With DFT (r2SCAN), we obtain for Mo at the Σ3(111)[1-10] coherent twin boundary in fcc Rh (replacing Rh, 1.33 solute atoms per nm²) a shortest molybdenum-rhodium distance of 2.66 Å, a QTAIM (Bader) atomic charge of the Mo solute of 1.08 e and an increase in normal expansion over the pure, solute-free grain boundary of 0.01 Å.